With r²SCAN+rVV10, we obtain for triclinic PdNF in P1̄ a mean Bader charge (Pd) of 0.73 e, a mean Bader charge (N) of -0.08 e and a mean Bader charge (F) of -0.65 e. With r²SCAN+rVV10, we obtain for CsYCoSe3 in Cmcm a mean Bader charge (Cs) of 0.81 e, a mean Bader charge (Y) of 1.95 e, a mean Bader charge (Co) of 0.71 e and a mean Bader charge (Se) of -1.15 e. With r²SCAN, we obtain for monoclinic Sc₂MgAu₆ in C2/m a mean Bader charge (Sc) of 1.69 e, a mean Bader charge (Mg) of 1.63 e and a mean Bader charge (Au) of -0.84 e. Calculations on monoclinic NaV₂AsO₈ in C2/m with r²SCAN yield a mean Bader charge (Na) of 0.91 e, a mean Bader charge (V) of 2.28 e, a mean Bader charge (As) of 2.98 e and a mean Bader charge (O) of -1.05 e. Calculations on orthorhombic Ta₃AlN in Cmcm with r²SCAN yield a mean Bader charge (Ta) of 0.65 e, a mean Bader charge (Al) of -0.11 e and a mean Bader charge (N) of -1.85 e. Calculations on tetragonal Cs₂CrI₄ in I4/mmm with r²SCAN+U+rVV10 yield a mean Bader charge (Cs) of 0.83 e, a mean Bader charge (Cr) of 1.10 e and a mean Bader charge (I) of -0.69 e. With r²SCAN, we obtain for triclinic K₂Al₂O(PO₄)₂ in P1̄ a mean Bader charge (K) of 0.90 e, a mean Bader charge (Al) of 2.58 e, a mean Bader charge (P) of 3.89 e and a mean Bader charge (O) of -1.64 e. With r²SCAN, we obtain for Fe2AsSe3 in Pm a mean Bader charge (Fe) of 0.58 e, a mean Bader charge (As) of -0.06 e and a mean Bader charge (Se) of -0.37 e. With r²SCAN+rVV10, we obtain for monoclinic RhV₂S₆ in C2/m a mean Bader charge (Rh) of 0.33 e, a mean Bader charge (V) of 1.56 e and a mean Bader charge (S) of -0.57 e. With r²SCAN+rVV10, we obtain for triclinic C₁₁H₁₆N₂O₅S in P1̄ a mean Bader charge (C) of 0.20 e, a mean Bader charge (H) of 0.14 e, a mean Bader charge (O) of -0.96 e, a mean Bader charge (N) of -0.50 e and a mean Bader charge (S) of 1.28 e. With r²SCAN, we obtain for FeAgAl2 in P4/mmm a mean Bader charge (Fe) of -2.09 e, a mean Bader charge (Ag) of -0.94 e and a mean Bader charge (Al) of 1.52 e. With r²SCAN+U, we obtain for rhombohedral MnZrO₃ in R3̄ a mean Bader charge (Mn) of 1.56 e, a mean Bader charge (Zr) of 2.61 e and a mean Bader charge (O) of -1.39 e. Calculations on Ba2AuIn7 in P4mm with r²SCAN yield a mean Bader charge (Ba) of 1.27 e, a mean Bader charge (Au) of -1.14 e and a mean Bader charge (In) of -0.20 e. Calculations on rhombohedral Tl₂PbTe₂ in R3̄m with r²SCAN+rVV10 yield a mean Bader charge (Tl) of 0.35 e, a mean Bader charge (Pb) of 0.77 e and a mean Bader charge (Te) of -0.73 e. With r²SCAN+rVV10, we obtain for monoclinic FrSnSbTe₃ in P2₁/m a mean Bader charge (Fr) of 0.77 e, a mean Bader charge (Sn) of 0.50 e, a mean Bader charge (Sb) of 0.71 e and a mean Bader charge (Te) of -0.66 e. Calculations on cubic Cs₂CrBr₆ in Fm3̄m with r²SCAN+U+rVV10 yield a mean Bader charge (Cs) of 0.84 e, a mean Bader charge (Cr) of 1.49 e and a mean Bader charge (Br) of -0.53 e. Calculations on cubic Zn₃Cr₄PaO₁₂ in Im3̄ with r²SCAN+U yield a mean Bader charge (Zn) of 1.36 e, a mean Bader charge (Cr) of 1.93 e, a mean Bader charge (Pa) of 2.91 e and a mean Bader charge (O) of -1.23 e. Calculations on rhombohedral AgGa₃(BO₃)₄ in R32 with r²SCAN yield a mean Bader charge (Ag) of 1.12 e, a mean Bader charge (Ga) of 2.09 e, a mean Bader charge (B) of 2.43 e and a mean Bader charge (O) of -1.43 e. With r²SCAN, we obtain for orthorhombic K₃Au₅In in Imma a mean Bader charge (K) of 0.77 e, a mean Bader charge (Au) of -0.48 e and a mean Bader charge (In) of 0.06 e. Calculations on La2ZrRh4Ge3 in P-4m2 with r²SCAN yield a mean Bader charge (La) of 1.54 e, a mean Bader charge (Zr) of 1.45 e, a mean Bader charge (Rh) of -0.97 e and a mean Bader charge (Ge) of -0.23 e. With r²SCAN, we obtain for Zr2TiIn in C2/m a mean Bader charge (Zr) of 0.56 e, a mean Bader charge (Ti) of 0.35 e and a mean Bader charge (In) of -1.47 e. With r²SCAN+rVV10, we obtain for tetragonal SrCuBiSb in P4/nmm a mean Bader charge (Sr) of 1.38 e, a mean Bader charge (Cu) of -0.11 e, a mean Bader charge (Bi) of -0.49 e and a mean Bader charge (Sb) of -0.78 e. With r²SCAN+rVV10, we obtain for Ga2Te2BrCl in Cm a mean Bader charge (Ga) of 0.95 e, a mean Bader charge (Te) of -0.39 e, a mean Bader charge (Br) of -0.51 e and a mean Bader charge (Cl) of -0.60 e. Calculations on BaMg2Pb2 in P4/nmm with r²SCAN yield a mean Bader charge (Ba) of 1.23 e, a mean Bader charge (Mg) of 1.39 e and a mean Bader charge (Pb) of -2.01 e. Calculations on monoclinic Sr₃Mg₇In₄ in C2/m with r²SCAN yield a mean Bader charge (Sr) of 1.31 e, a mean Bader charge (Mg) of 1.01 e and a mean Bader charge (In) of -2.74 e. With r²SCAN, we obtain for monoclinic Sc₂NiGeSi in C2/m a mean Bader charge (Sc) of 1.52 e, a mean Bader charge (Ni) of -0.79 e, a mean Bader charge (Ge) of -1.57 e and a mean Bader charge (Si) of -0.68 e. Calculations on monoclinic K₂CrO₃(SO₄) in P2₁/c with r²SCAN yield a mean Bader charge (K) of 0.90 e, a mean Bader charge (Cr) of 2.18 e, a mean Bader charge (S) of 4.02 e and a mean Bader charge (O) of -1.14 e. Calculations on YCoAl in Pnma with r²SCAN yield a mean Bader charge (Y) of 1.49 e, a mean Bader charge (Co) of -2.02 e and a mean Bader charge (Al) of 0.53 e. Calculations on trigonal Rb₂GdYO₄ in P3̄m1 with r²SCAN yield a mean Bader charge (Rb) of 0.80 e, a mean Bader charge (Gd) of 2.07 e, a mean Bader charge (Y) of 2.18 e and a mean Bader charge (O) of -1.46 e. Calculations on K3Al2(AsO4)3 in Pna21 with r²SCAN yield a mean Bader charge (K) of 0.89 e, a mean Bader charge (Al) of 2.58 e, a mean Bader charge (As) of 2.85 e and a mean Bader charge (O) of -1.37 e. With r²SCAN+rVV10, we obtain for monoclinic Hg₃S₂ICl in C2/m a mean Bader charge (Hg) of 0.62 e, a mean Bader charge (S) of -0.39 e, a mean Bader charge (I) of -0.44 e and a mean Bader charge (Cl) of -0.63 e. With r²SCAN, we obtain for Y2O2(CO3) in Ama2 a mean Bader charge (Y) of 2.27 e, a mean Bader charge (C) of 2.38 e and a mean Bader charge (O) of -1.38 e.